Calculated properties

| compound | case | method | remark | Al 2p3/2 XPS peak position on a binding-energy scale zeroed at the adsorbate-free surface's vacuum level and calibrated with one measured line [eV] |
|---|---|---|---|---|
| non-crystalline Al2O3 carrying 7.2 OH per nm² of surface | surface Al atom (bonded to 5 O; 1.9 Å below the adsorbate-free surface's top heavy atom) beside intact adsorbed AlMe2(OiPr), θ = 0.90 nm⁻² | HSE06 ΔSCF on r2SCAN+rVV10 geometries | its lab check passed, but had no case like this; one small patch, and a learned potential made the glass; the surface is metastable, as it has a lower form; its calibration, in a metal, may not carry over; a bond of the surface opens | 79.83 |